{"compound": "ordered Ga0.125Al0.875N", "space_group": "Cm, no. 8", "system": "La-on-Al substitution (LaAl), alloy with ordered site occupancy, 2a crystallographic site with 4 adjacent nitrogen atoms, 1.90 Å away on average", "method": "r2SCAN", "minimum La–N interatomic distance in charge state +1 [Å]": 2.25, "off-centre displacement of the La atom at charge +1 [Å]": 0.18, "minimum La–N interatomic distance in charge state 0 [Å]": 2.28, "off-centre displacement of the La atom at charge 0 [Å]": 0.01}
{"compound": "Si", "system": "F-O pair (F_i–O_i), charge +1, C1 but nearly Cs symmetry, local vibrational mode: the 3rd highest of 3, mainly a stretch of Si-F", "method": "HSE06 at r2SCAN's lattice", "harmonic frequency calculated in the 64-atom host supercell with one k-point [cm⁻¹]": 605}
{"compound": "gaseous CF3OCF3⁺", "system": "doublet, cation of: bis(trifluoromethyl) ether", "method": "ωB97X-D3(BJ)", "length of the shortest C-F bond [Å]": 1.280, "longest bonded C–F distance [Å]": 1.291, "C-O bond distance [Å]": 1.579}
{"compound": "BBB(ads) → B2(ads) + B(ads) on Si-terminated CoSi2(111)", "method": "RPBE//rev-vdW-DF2", "remark": "not checked against measurements; a pose that displaces a surface atom is lower", "energy of reaction with all species adsorbed separately [eV]": -0.37}
{"compound": "bare α-Al2O3 (0001) substrate", "system": "Cl atom (in Cl3Sn; bonded to Sn, and to Al of the surface; one of 3 alike) of reacted SnCl4 (split into Cl3Sn (on Al and O) and Cl (on Al)), coverage 0.73 × 10¹⁴ cm⁻²", "method": "r2SCAN on r2SCAN+rVV10 geometries", "remark": "other products may be lower; less sure, as electrons probably drifted into a level that the hole pulls down", "q_Bader(Cl) with the core hole (hole charge included) [e]": 0.05, "screening electrons gained by the adsorbate with the core hole (Bader count, which overstates charge transfer)": 0.29}
{"compound": "CNH2(a) → NH2(a) + C(a) on the tungsten (110) surface", "method": "harmonic transition-state theory on optB88-vdW//rev-vdW-DF2", "remark": "the same calculation in rev-vdW-DF2 missed its lab check on barriers", "base-10 logarithm of the forward reaction rate constant in s⁻¹ at 200 °C": 4.4, "base-10 logarithm of the forward reaction rate constant in s⁻¹ at 300 °C": 6.0, "base-10 logarithm of the forward reaction rate constant in s⁻¹ at 400 °C": 7.2, "log10 of the reverse rate constant in s⁻¹ at 300 °C, per site at unit coverages": -1.7}
{"compound": "LuPb3", "space_group": "Pm-3m", "system": "r2SCAN structure", "method": "LAK + Boltzmann transport with a constant mean free path", "remark": "the same calculation in r2SCAN missed its lab check", "nH(295 K) from the magnitude of the mean Hall coefficient [×10²² cm⁻³]": 2.68, "Hall mobility at 295 K normalized to a 1 nm mean free path [cm²/Vs]": 2.36}
{"compound": "ferroelectric t-PbTiO3(001) (P4mm) between (001)-oriented platinum plates with no voltage across them", "system": "17 cation planes thick, ending in PbO, at -2% biaxial strain, fcc Pt strained to fit the film, abrupt single-domain model, planes counted from the interface that the polarization points away from", "method": "r2SCAN+rVV10", "remark": "not checked against measurements", "out-of-plane polar offset Δz(cation–anion) at cation plane 1 [Å]": 0.53, "out-of-plane polar offset Δz(cation–anion) at cation plane 2 [Å]": 0.42, "out-of-plane polar offset Δz(cation–anion) at cation plane 3 [Å]": 0.59, "out-of-plane polar offset Δz(cation–anion) at cation plane 4 [Å]": 0.43, "out-of-plane polar offset Δz(cation–anion) at cation plane 5 [Å]": 0.60, "out-of-plane polar offset Δz(cation–anion) at cation plane 6 [Å]": 0.43}
{"compound": "GaAs", "space_group": "F-43m", "system": "ordered alloy with Mg on 1 of 8 Ga sites, neutral Ga7MgAs8 cell of symmetry F-43m, in shear on (111) along [11-2], other stresses relaxed", "method": "PBEsol", "shear component of the Cauchy stress at an imposed shear strain of 21% [GPa]": 3.57, "shear component of the Cauchy stress at an imposed shear strain of 24.5% [GPa]": 3.79, "shear component of the Cauchy stress at an imposed shear strain of 26.2% [GPa]": 3.83, "shear component of the Cauchy stress at an imposed shear strain of 28% [GPa]": 3.79, "shear component of the Cauchy stress at an imposed shear strain of 31.5% [GPa]": 3.49}
{"compound": "MgAl2O4 spinel", "system": "Hf-on-Al substitution (HfAl)", "method": "HSE06", "remark": "a lower state may be missing; this method missed its lab check on levels", "zero-phonon transition energy for hole capture by the q = 0 defect [eV]": 6.30, "Franck–Condon shift for hole capture at charge 0 [eV]": 1.29, "avg. phonon energy (h⁺ capture at q = 0) [meV]": 76, "lower bound on the electron–phonon coupling strength (Huang–Rhys S) for hole capture at defect charge 0": 17.1, "classical nonradiative hole-trapping barrier (defect charge 0 before capture) [eV]": 4.83, "PL band maximum ħω_max for radiative capture of a VBM hole in charge state 0 [eV]": 5.00}
{"compound": "Al(CH3)3 adsorbed on the Al-terminated (100) face of RuAl after preadsorption of 2.8 CH3 species per nm²", "system": "A = 1.07 nm²", "method": "rev-vdW-DF2", "q_Bader(ads) [e]": -0.30, "adsorption-induced work function change [eV]": -0.24, "maximum harmonic vibrational wavenumber of the adsorbate [cm⁻¹]": 3005}
{"compound": "cubic Y2O3", "system": "Si-vacancy pair (SiY–VO), minimum-energy configuration at every charge state", "method": "DD-r2SCAN", "remark": "not checked against measurements", "V_rel (q = +3, EF = VBM) [Å^3]": -9.5, "relaxation volume in charge state +3 with the Fermi level at the conduction band minimum [Å^3]": 4.5, "minimum dE_f/dε over defect orientations for biaxial tensile strain in the (001) plane, q = +3, EF at the VBM [meV/%]": 78, "biaxial strain coefficient of the defect formation energy ((001) plane, tensile positive), highest value over all orientations, charge state +3, Fermi energy at the valence-band edge [meV/%]": 104, "minimum ∂E_form/∂ε over orientations, uniaxial tension along [110] with lateral relaxation, charge state +3, Fermi level at Ev [meV/%]": -21, "maximum strain derivative of the defect formation energy over orientations, uniaxial tension along [110], charge state +3, Fermi level at the VBM [meV/%]": 105}
{"compound": "InGaZnO4 in the amorphous phase", "system": "O atom (bonded to 2 Ga and 1 Zn; 2.91 Å from the defect) at an O vacancy holding two H (charge +2; as one H on metal and a hydroxyl; the missing O was bonded to 3 In and 1 Ga; nearest metals In at 2.1 Å, In at 2.2 Å, Ga at 2.3 Å, In at 2.4 Å and Ga at 3.4 Å)", "method": "r2SCAN", "remark": "such values missed their lab check; a learned potential made the glass", "¹⁷O quadrupole coupling C_Q (eQV_zz/h) [MHz]": 5.38, "asymmetry ηQ of the quadrupole coupling tensor": 0.69}
{"compound": "β-Si3N4(0001) with 6.0 OH and 6.0 NH per nm²", "system": "reaction O-H* + Ru(PhEt)(Et-chd) → O-Ru(Et-chd)(PhEt·H)* (Ru(PhEt)(Et-chd) = (1-ethyl-1,4-cyclohexadiene)(ethylbenzene)ruthenium), 1.50 nm² cell, gas at 10 Pa", "method": "transition-state theory on HSE06-D3(BJ)//r2SCAN+rVV10", "remark": "r2SCAN+rVV10 missed its lab check on sticking probabilities; a lower path may exist; the product can fall back, so it assumes a further step that takes 1 s; the slab has a lower form; with estimated vibrations", "base-10 logarithm of the per-site net rate in s⁻¹ at 150 °C, assuming no competing reactions": -16.3, "base-10 logarithm of the per-site net rate in s⁻¹ at 250 °C, assuming no competing reactions": -16.3, "base-10 logarithm of the per-site net rate in s⁻¹ at 350 °C, assuming no competing reactions": -16.3, "base-10 logarithm of the per-site net rate in s⁻¹ at 450 °C, assuming no competing reactions": -16.3}
{"compound": "4H-SiC (space group P6₃mc) in which Ge replaces 2.08% of the Si atoms (1.0×10²¹ cm⁻³)", "system": "charge-neutral periodic doping, hexagonal site bonded to 4 carbon atoms, cell fixed to the undoped r2SCAN lattice, dopant site symmetry 3m, no spin-orbit interaction", "method": "LAK on r2SCAN geometries", "remark": "the same calculation in HSE06 missed its lab check; another form is close in energy, and other methods may prefer it", "calculated doping-induced change in the separation of the host-like conduction and valence band edges [eV]": 0.011}
{"compound": "reaction between adsorbed CpTiCl3 and adsorbed Al(CH3)2Cl to form adsorbed CpTiCl2 and Al(CH3)2Cl2 on γ-TiAl(110) with Al termination", "method": "harmonic transition-state theory on rev-vdW-DF2", "remark": "this method missed its lab check on barriers; the program warned about an electronic state; only an estimate, as no saddle converged; further bonds break past the saddle", "log10 of the reverse rate constant in s⁻¹ at 300 °C, per site at unit coverages": 2.9}
{"compound": "ALD of Mo (thermal mode, substrate Mo(321), reactant 1 Mo((CH3)3CN)2(N(CH3)2)2, reactant 2 O2)", "system": "doses: 10 Pa for 2 s then 100 Pa for 10 s, with 5 s purges", "method": "a mean-field microkinetic model on optB88-vdW//rev-vdW-DF2 (worse than guessing on published processes)", "remark": "this model missed its lab check; every site acts as a step edge in the model; the model has no sink for the precursor's carbon, so any that stays limits growth; saturation is unsure, as dense layers rebuild the surface", "minimum temperature of the ALD window, scanned from 50 to 400 °C [°C]": 375}
{"compound": "cyclo[C(CH3)(NCH3)N(CH3)SiH] adsorbed on Co(0001)", "method": "RPBE//rev-vdW-DF2", "remark": "the same calculation in rev-vdW-DF2 missed its lab check; some starts fell apart, so it may be short-lived", "formation energy referenced to gas-phase CH4, NH3, SiH4 and H2 [eV]": 5.80}
{"compound": "non-crystalline In-Ga oxide of metal composition In:Ga = 3:1", "system": "O atom (bonded to 3 In and 1 Ga; 3.69 Å from the defect) at interstitial H (charge +1; as a hydroxyl; nearest metals Ga at 2.4 Å, In at 2.5 Å, Ga at 2.5 Å, In at 2.5 Å and In at 2.6 Å)", "method": "LAK on r2SCAN geometries", "remark": "such values missed their lab check; a learned potential made the glass; the structure isn't a minimum in HSE06", "¹⁷O quadrupole coupling C_Q (eQV_zz/h) [MHz]": 2.67}
{"compound": "a free-standing (11-20) film of 10 cation layers cut from wurtzite (P63mc) ZnO", "system": "with 1 HF taken up on each face per 29 Å² cell", "method": "r2SCAN+rVV10", "remark": "not checked against measurements", "Δd_1,2/d_bulk (cation layers counted from the surface, average of both surfaces) [%]": -5.0, "Δd_2,3/d_bulk (cation layers counted from the surface, average of both surfaces) [%]": 1.9, "Δd_3,4/d_bulk (cation layers counted from the surface, average of both surfaces) [%]": -0.8, "Δd_4,5/d_bulk (cation layers counted from the surface, average of both surfaces) [%]": 0.5, "Δd_5,6/d_bulk (cation layers counted from the surface, average of both surfaces) [%]": -0.3}
{"compound": "one N atom replacing one O atom in amorphous Ga-Zn oxide (Ga:Zn atomic ratio 1:2)", "system": "first shell of the O site before the defect is introduced: Ga at 1.82 Å, Zn at 1.92 and 1.99 Å", "method": "HISS", "remark": "a learned potential made the glass; not checked against measurements, and a related check on crystals missed; a single hole may be bound too weakly; one site in one model", "effective U of the defect [eV]": 1.38}
{"compound": "gas-phase reaction Si5H12 → Si(SiH3)3 + SiH3", "method": "a collision-limit estimate on CCSD(T)//PBE0-D3(BJ)", "remark": "not checked against measurements", "log10 of an upper bound on the high-pressure rate constant in s⁻¹ at 200 °C": -14.3, "log10 of an upper bound on the high-pressure rate constant in s⁻¹ at 300 °C": -8.5, "log10 of an upper bound on the high-pressure rate constant in s⁻¹ at 400 °C": -4.4}
{"compound": "bare Al(111) surface", "system": "N atom (bonded to 2 C and Si, and to Al of the surface) of intact adsorbed SiMe3(NMe2), coverage 0.91 × 10¹⁴ cm⁻²", "method": "RPBE ΔSCF on r2SCAN+rVV10 geometries", "remark": "its lab check passed, but had no case like this; the hole is probably overscreened in this small cell", "N 1s core-level binding energy relative to EF (calibrated against one experimental peak) [eV]": 400.09}
{"compound": "the reaction HCl* → Cl* + H* on Al/Ir-terminated IrAl(110)", "method": "RPBE//rev-vdW-DF2", "remark": "the saddle is mainly another motion than the bond's breaking", "transition-state energy relative to the adsorbed reactant [eV]": 0.18, "energy of the activated complex relative to the reactant in the gas phase [eV]": 0.16}